DFT results

formula & symmetry & system & method & remark & result \\
\hline
layered hexagonal Al0.67Sc0.33N co-doped with 4.17 cat% Zn and 4.17 cat% Si, held flat & - & zero stress, one Al28Sc16Si2Zn2N48 special quasirandom structure (SQS) & PBEsol & not checked against measurements & ΔE relative to wurtzite 50.3 meV per formula unit \\
clean Re(0001) & - & ordered monolayer of the amine C6H7N (R-NH2 → RNH2*, R = phenyl), 5.08 molecules/nm², 2 per cell & r²SCAN+rVV10 on rev-vdW-DF2 geometries & this kind of calculation missed its lab check; such changes were mostly too negative; not every molecule is bonded to the surface & ΔWF upon coating -1.98 eV \\
amorphous In-Ga-Zn oxide (In:Ga:Zn = 3:1:1) & - & O atom (neighbours Ga at 1.82 Å (which has 4 O), In at 2.08 Å (6 O), In at 2.13 Å (5 O)), defect-free, quenched sample 6 & r²SCAN ΔSCF & not checked against measurements; a learned potential made the glass & XPS chemical shift ΔEb of the O 1s level relative to its mean in the defect-free film -0.04 eV \\
monoclinic HfO2 & P21/c & Ca on Hf's site next to W on Hf's site, charge -1, spin 1/2, about C1 symmetry & r²SCAN on HSE06 geometries & - & total net spin on calcium atoms 0.00 electrons; total net spin on hafnium atoms 0.04 electrons; total net spin on oxygen atoms 0.23 electrons; total net spin on tungsten atoms 0.73 electrons \\
La atom dissolved interstitially in amorphous Ta40W35Si25 & - & seeded in the largest open-volume sites and relaxed, site-averaged & RPBE on r²SCAN geometries & the same calculation in r2SCAN missed its lab check; a learned potential made the glass; the glass settled further at some sites; single hops understate the barrier to diffusion & minimum migration energy for one hop 2.95 eV; solution energy at the saddle point of the lowest-barrier hop, relative to bulk La 6.03 eV \\
HfO2 (orthorhombic, Pca21, polar) with 6.25% of the anions replaced by S & - & unstrained Hf32O60S4 supercell & r²SCAN+rVV10 & - & effective number of nearest neighbors of Hf 6.5; mean Hf bond length 2.146 Å; effective number of nearest neighbors of O 3.4; mean O bond length 2.139 Å; effective number of nearest neighbors of S 3.5; mean S bond length 2.512 Å \\
Si2CN4 & Aea2, No. 41 & Li dopant on a Si site (Li_Si) & DD-RSH-CAM & - & zero-phonon line for electron capture in charge state -2 3.90 eV; Franck-Condon shift dFC for capture of an electron by a center of charge -2 0.82 eV; avg. phonon energy (e⁻ capture at q = -2) 115 meV; Huang–Rhys factor S (lower bound, electron capture, q = -2) 7.1; classical energy barrier to non-radiative electron capture by the defect in charge state -2 2.92 eV; photoluminescence peak energy for radiative recombination of a conduction-band electron with the defect in charge state -2 3.09 eV \\
amorphous In-Ga-Zn oxide (In:Ga:Zn = 2:3:1) & - & In atom (bonded to 6 O at 2.08 to 2.47 Å), defect-free, quenched sample 8 & LAK on r²SCAN geometries & such values missed their lab check, which had only other elements; a learned potential made the glass & ¹¹⁵In quadrupolar coupling constant C_Q -250 MHz \\
inward diffusion of S at the Mo(111) surface & - & 1.9 S atoms/nm², from its most stable site on the surface to that 2.15 to 4.3 Å deep & RPBE on rescaled rev-vdW-DF2 geometries & not checked against measurements; the saddle leads to a state with a displaced host atom & overall energy barrier without zero-point correction 6.49 eV \\
silanol-terminated SiO2 (α-cristobalite, (101) face) with 4.9 single ≡Si–OH sites per nm² & - & surface O atom (bonded to Si, and to Mn of the adsorbate; 0.2 Å below the adsorbate-free surface's top heavy atom) beside the adsorbed product of the step O-H* + Mn(MeCp)(CO)3 → O-Mn(CO)3* + MeCpH, adsorption density 0.61 nm⁻² & r²SCAN+rVV10 & the product may have lower forms & length of the O–Si bond 1.59 Å; surface–adsorbate O–Mn bond length 1.82 Å \\
a-GaZnO (Ga:Zn = 1:1) & - & nearest metal to an H on metal at an O vacancy holding one H (charge -1; with two electrons trapped on metals) & HSE06 ΔSCF on r²SCAN geometries & not checked against measurements; a learned potential made the glass; some sites may ionize in a larger cell; some sites include a lasting rearrangement of the glass & 1σ spread of the Ga 2p core-level binding-energy shift over 11 sites where that atom is Ga 0.33 eV \\
HfZrO4 & Pc, No. 7 & Al dopant on a Hf site complexed with a Ti dopant on a Hf site (Al_Hf–Ti_Hf), polar orthorhombic phase, Hf and Zr in alternate (001) planes, charge 0, spin 1/2, about C1 symmetry, nucleus: Hf with 7 O at 2.05 to 2.30 Å, 3.61 Å from the atom with the most spin & r²SCAN on HSE06 geometries & a lower, rearranged state exists; the isotropic part lacks core polarization & isotropic hyperfine coupling constant of ¹⁷⁷Hf -9.00 MHz; dipolar ¹⁷⁷Hf hyperfine coupling constant T (A∥ = a_iso + 2T) 0.39 MHz \\